Calculated properties

CdCu₂SeSnTe₃ (space group #8), -1% [100] uniaxial strain by MACE-MPA-0 (machine-learned potential) -> total energy per atom referenced to zero strain 0.398 meV per atom, uniaxial tensile stress (negative in compression) -0.428 GPa
Mg₂O₅Te (space group #15) by r2SCAN meta-GGA -> me* 0.46 m_e